Simulation summary

## TS1 for Ti–O cleavage by HCl in the TiO2 cluster model Ti(OH)3-OTi(OH)3 in aqueous solution, 3 further explicit waters, etchant at 1 mol/L, its parts already together, a path on which the metal first binds the new group; at this point: Ti-Cl forms
ωB97M-V/SMD//B3LYP-D4 results
WBI(Ti–Cl, forming): 0.13